Within HSE06 hybrid DFT, a defect pair of Y replacing Ge and Y replacing Ge (Y_{Ge}–Y_{Ge}) in α-quartz GeO2 (remark: Y_Ge–Y_Ge(-2) is lower with its parts further apart; Y_Ge–Y_Ge(-2) may not be converged) is found to have a μ_spin(q = -2) of 0 μ_B.